Calculated properties

orthorhombic Na2ZnCl4 (Pnma) by r²SCAN => incompressibility 19 GPa